First-principles data

Compound, Symmetry, Theory, Density of states within about 0.2 eV of the Fermi level [states/eV per atom], Mean Fermi velocity [10⁵ m/s]
L12 PuPd3, Pm-3m, r²SCAN, 2.611, 1.074